Within GGA-PBE, the (0001) face of CrSr₃N₃ (space group No. 176) (slab thickness = 5.3 Å) (remark: doubtful) is found to have an electron affinity (EA) of 1.9 eV.

Within PBE+D3(BJ), ordered LuSe₀.₅S₀.₅ (space group No. 123) is found to have a density of electronic states g(E) within roughly 0.4 eV on either side of the Fermi level of 0.401 states/eV per atom.

Zn substituting for Al (site 2 of 5) in WMoAl10 (space group P312) (1 in 30) was studied in SevenNet-0 (machine-learned potential), where its substitutional energy equals 0.5 eV.

Within r²SCAN, Co₂Ti₃Si₃ (space group No. 63) is found to have a formation enthalpy of -0.7 eV per atom.

Ge_Si⁰ (site 1 of 2) in SnGeSiN₄ (space group No. 6) (simulation box of 28 atoms) was studied in HSE06@PBE, where its calculated width of the largest electronic gap close to EF equals 3.089 eV and its calculated energy separation between the highest filled and lowest empty states equals 3.089 eV.

Within GGA-PBE, a film, in (110) orientation, of FeV (film thickness ~10 Å) (remark: doubtful) is found to have a work function φ of 4.5 eV.

SnGe₂ZnO₄ (space group No. 25) was studied in rev-vdW-DF2 (remark: doubtful: it includes the strain energy of another functional's geometry), where its Sn₃ZnO₄–Ge₃ZnO₄ mixing energy (Pmm2 endmembers as reference) equals 11.08 meV atom⁻¹.

A sheet of Hf4S3Te4Se was studied in GGA-PBE, where its calculated Eg equals 0.0 eV.